First-principles data

r2SCAN+U gives Na3FeO3 in P21/c a net spin moment of 0.00 μB/atom. r2SCAN meta-GGA gives MnAu6In in C2/m a net spin moment of 0.55 μB/atom. r2SCAN meta-GGA gives ZrMoFe4 in F-43m, #216 a net spin moment of 1.62 μB/atom. r2SCAN+U predicts that Cs4BaNp3O12 in Im-3m, #229 has a net spin moment of 0.00 μB/atom.